MgCd2ZnTe4 (Cm), (001)-plane biaxial strain: +2% / PET-OMAD-S (machine-learned potential) / cell volume per atom 33.0 A^3/atom
hcp palladium / DFT (PBE) / lowest q = 0 optical phonon frequency ν_opt (minus sign if imaginary) 75.54 cm-1